Q: What does r2SCAN+rVV10 give for Rb$_{4}$CuO$_{2}$I$_{2}$ (Fmmm)?
A: The cell volume per atom is 32.0 Å³/atom.